Computed values

Crystal & Symmetry & Theory & Result & observed \\
\hline
tetragonal LiAlSiO4 & I-4, No. 82 & r2SCAN & energy of formation -3.00 eV/atom & LiAlSiO4 (eucryptite): formation enthalpy -2123.3 kJ/mol (298.15 K) \\
orthorhombic bismuth aluminum tungsten oxide BiAlWO6 & Pna21, No. 33 & r2SCAN & density 8.16 g/cm³; energy above competing phases 15 meV/atom; cohesive energy 5.77 eV/atom & - \\